First-principles data

[r2SCAN meta-GGA] Ru at the Ir(111)/β-Si3N4(0001) coincidence interface, solute on the most open Ir site, one per 1.60 nm², 25:3 cell match, 30° rotation, Si3N4 strain 3.2% and 3.2% (remark: not checked against measurements; an idealized interface, with no sites tried inside the Si3N4): energy of the segregated solute minus that of the solute on a substitutional site in bulk Ir = 0.12 eV
[RPBE] Co segregated to the coincidence interface between Ir(111) and TiN(001), one solute atom per 1.02 nm², with TiN strained 3.6% and 0.3% to fit a 16:11 surface-cell match at 4.3° rotation (remark: not checked against measurements; an idealized interface, with no sites tried inside the TiN): segregation energy at the most stable site, relative to a substitutional site in bulk Ir (negative = favorable segregation) = -0.18 eV
[r2SCAN meta-GGA] Ta at the Ir(111)/α-quartz SiO2(0001) coincidence interface with O-terminated SiO2, one solute atom per 0.83 nm², with SiO2 strained -0.4% and -0.4% to fit a 13:4 surface-cell match at 13.9° rotation (remark: not checked against measurements; an idealized interface, with no sites tried inside the SiO2; the partner has distorted; may depend strongly on the coverage): segregation energy at the most stable site, relative to a substitutional site in bulk Ir (negative = favorable segregation) = -2.46 eV